First-principles data

CuInSn (space group Fmm2); DFT (r2SCAN); formation energy per atom: -0.01 eV atom⁻¹
In3TiSn2O6 (space group C2/m), C2/m order with 56% unlike pairs; vdW-DF2 (remark: doubtful: it includes the strain energy of another functional's geometry); total energy minus that of the C2/m configuration in which 67% of pairs are unlike: -9.132 meV/atom
Cl₆OSTi (space group P-1), -1% (001) biaxial strain; r2SCAN+D3(BJ); volume per atom: 24.0 Å3/atom
Cu2BiMnSe4 (space group I-42m); MACE-MPA-0 (machine-learned potential); single-crystal elastic constant C44: 4.96 GPa; Poisson's ratio (Voigt–Reuss–Hill average): 0.424; aggregate compressional wave velocity V_P: 3.037 km/s; S-wave velocity of the polycrystalline material: 1.104 km/s; Debye temperature from elastic constants: 126.9 K
MoW₅ (space group C2/m), +1.2% (100) biaxial strain; DFT (r2SCAN); electronic density of states near the Fermi level (within about 0.2 eV): 0.427 states/eV per atom; strain energy per atom: 7.990 meV/atom; average of the two in-plane principal stresses (tension taken as positive): 6.907 GPa
chalcopyrite cadmium tin phosphide, -1% (100) biaxial strain; B3PW91; calculated E_g (direct): 1.497 eV; vs lab value: unstrained CdSnP2 (chalcopyrite, I-42d): band gap = 1.17 eV (direct, lowest interband transition A)
Al₅AsGa₂P₆ (space group R3m), P = 1 GPa; DFT (PBEsol); calculated electronic band gap: 1.15 eV
KO₈Te₂V (space group C2/m); DFT (PBEsol); formation energy per atom: -1.35 eV atom⁻¹